DFT results

rhombohedral Y2Ru3Li (space group R-3m) | BEEF-vdW | enthalpy of formation -0.20 eV atom⁻¹
monoclinic PdSiS2Se (space group C2/m) | r2SCAN+rVV10 | enthalpy of formation -0.61 eV atom⁻¹
rhombohedral HfTiFe3Sb2 (space group R3m) | MACE-MPA-0 (machine-learned potential) | enthalpy of formation -0.35 eV atom⁻¹
cubic LaHf (space group Pm-3m) | RPA@r2SCAN | enthalpy of formation 0.39 eV atom⁻¹